Calculated properties

Q: What does PBEsol give for the band of the symmetric Ru-C stretch of CH3 bonded to three Ru (one mode per cell) at the reacting site after the step OMe* → O* + CH3* (earlier: OMe is adsorbed alone) on bare Ru(0001) (1.0 nm² cell) (remark: not checked against measurements; the product may have lower forms)?
A: The IR intensity per cell from the dynamic dipole normal to the surface is 0.0 km/mol.